Calculated properties

Ba3Ni2Al2 in Pbcm, No. 57; r2SCAN; ω_p: 1.48 eV; v_F,rms: 1.80 ×10⁵ m/s; λ × ρ_0: 44.6 ×10⁻¹⁶ Ω m²; ħω_p,min: 1.35 eV; maximum plasma energy ħω_p: 1.55 eV; resistivity–mean free path product along the best axis: 42.3 ×10⁻¹⁶ Ω m²
Ti2As in Pnma, No. 62; r2SCAN; DOS at E_F: 0.78 per eV per atom
Cs4PtS in P4/mmm, No. 123; r2SCAN; m_e* (∥ ab): 0.41 m_0; electron effective mass along c: 0.47 m_0
NiGa4Al in I4/mcm, No. 140; r2SCAN; 3p-projected electron count per Al site in the occupied bands: 2.0; aluminum 3p band centre (filled states only, Fermi level at zero): -4.89 eV
ScRhPdSn in F-43m; r2SCAN (remark: metallic, and in good metals electrons carry most of the heat); K/μ: 3.82; longitudinal acoustic velocity: 4.77 km/s; shear sound velocity: 2.10 km/s; average acoustic velocity: 2.37 km/s; Θ_D: 275 K; minimum phonon thermal conductivity: 0.76 W/m-K
Zr2Pd2CuAgIn2 in P-4m2; r2SCAN (remark: metallic, and in good metals electrons carry most of the heat); κ_e (Wiedemann–Franz, 300 K): 22 W/m-K; K/μ: 3.60; longitudinal acoustic velocity: 4.49 km/s; shear sound velocity: 2.02 km/s; average acoustic velocity: 2.28 km/s; Θ_D: 260 K; minimum phonon thermal conductivity: 0.70 W/m-K
BaAl2O4 in Ama2; r2SCAN; DOS effective mass m_d* of the conduction band: 0.47 m_0; conduction band effective density of states N_c at 300 K: 8.1e+18 cm⁻³; gap to the next-higher conduction band: 1.39 eV; valence-band hole effective mass: 1.8 m_0; DOS effective mass m*_DOS (holes): 2.2 m_0; VB effective density of states at 300 K: 8.3e+19 cm⁻³
ZnV2O4 in P1, No. 1; r2SCAN+U; average Bader volume per Zn atom: 10.0 Å^3; average Bader volume per V atom: 8.1 Å^3; average Bader volume per O atom: 12.2 Å^3